First-principles data

## WMoO6, 2D form, +1.5% biaxial strain in its plane
HSE03 results
calculated min. direct gap: 3.406 eV

## TaMoAs2Cl2 (space group Cm)
DFT (LDA) results
N(E) within ~0.2 eV of EF: 0.477 states/eV per atom

## NbTi3Si2Ge2 (space group Pmmm, #47)
DFT-PBE results
cell volume per atom: 15.8 Å³/atom

## Mg2Hg3Zn3S8 (space group P3m1, #156), +2% biaxial strain in the (0001) plane
MACE-MPA-0 (machine-learned potential) results
cell volume per atom: 24.0 Å³/atom

## Ge8S2Se3Te3 (space group Pmm2, #25)
RPBE results
remark: doubtful
directional harmonic mean hole mass ⟨1/mh*⟩⁻¹: 0.128 m0

## bcc titanium
PBE+SOC results
N(E) within ~0.2 eV of EF: 2.307 states/eV per atom
Fermi velocity averaged over the Fermi surface: 2.948 10⁵ m/s

## Ruddlesden-Popper barium orthostannate (space group I4/mmm, #139), +3% biaxial strain in the (110) plane
PBE0@PBE results
calculated E_gap: 4.80 eV

## AgCu4Al5 (space group C2/m, #12), +3.6% uniaxial strain along [010]
DFT-PBEsol results
N(E) within ~0.2 eV of EF: 0.220 states/eV per atom

## ferroelectric lithium niobate, -1.2% biaxial strain in the (11-20) plane
DFT-PBE results
unit cell dimension c: 13.85 Å
ρ: 4.581 g cm⁻³
average distance from each atom to its closest neighbor: 1.918 Å
minimum first-shell distance around O: 1.879 Å
longest O–neighbour distance in the first coordination sphere: 2.294 Å
strain along the (11-20) plane normal: 0.807 %
lab value: unstrained LiNbO3 (R3c): a = 5.148, c = 13.863 Å (hexagonal axes), density 4700 kg/m³ (single crystal, trigonal 3m)

## Mg3Zn2O5 (space group R-3m), +3% uniaxial strain along [0001]
r²SCAN+D3(BJ) results
elastic strain energy: 8.370 meV/atom
uniaxial stress (+ tensile, − compressive): 9.562 GPa

## Y3Sc2InN6 (space group P3m1, #156)
DFT-r2SCAN results
cell volume per atom: 13.2 Å³/atom

## CsScBr2Cl (space group P4/mmm), +1.5% biaxial strain in the (110) plane
DFT-PBEsol results
strain along the (110) plane normal: -1.256 %

## Ba3VP3 (space group P2_1/c, #14)
DFT-PBE results
a-axis lattice constant: 8.620 Å
lattice parameter b: 12.33 Å
unit cell dimension c: 8.522 Å
∠(a, c) of the conventional cell: 113.9 deg

## NiFe (space group P-6m2, #187), -2.4% uniaxial strain along [1-100]
DFT-PBEsol results
remark: doubtful
N(E) within ~0.2 eV of EF: 0.892 states/eV per atom

## TiSi3C4 (space group P3m1, #156)
PET-OMAD-S (machine-learned potential) results
incompressibility: 195 GPa

## wurtzite aluminum antimonide
DFT-PBEsol results
calculated E_gap: 0.88 eV
lab value: AlSb (cubic, F-43m): band gap 1.62 eV (298 K)